DFT results

## amorphous In-Ga-Zn oxide (In:Ga:Zn = 1:4:1), O atom (of a hydroxyl; neighbours Ga at 1.89 Å (which has 5 O), Ga at 1.90 Å (4 O); H at 1.002 Å; 1.0 Å from the defect) at interstitial H (charge -1; as a hydroxyl; nearest metals Ga at 2.3 Å, Ga at 2.4 Å, Ga at 2.6 Å, Ga at 2.7 Å and Ga at 2.8 Å)
LAK on r2SCAN geometries results
remark: such values missed their lab check; a learned potential made the glass; metals trap two of the electrons, and in HSE06 such forms are almost never as stable as charge +1; includes a lasting rearrangement of the glass
quadrupole coupling C_Q of ¹⁷O: 5.66 MHz
field-gradient asymmetry η: 0.58

## GaP (F-43m), C on P's site at the Ga core of the 30° Shockley partial, Burgers vector 1/6⟨112⟩, line along ⟨110⟩, glide plane (111), core structure: glide set, with its core atoms paired along the line, one defect per 15.4 Å of line
DFT (r2SCAN) results
remark: this method missed its lab check in Si; only the best place tried, as it's hardly bound or is repelled; includes the potential of a charged line, which depends on the cell
binding energy to the dislocation (positive if they attract, Fermi level at mid-gap, charge +1 at the core and -1 in the bulk): -0.13 eV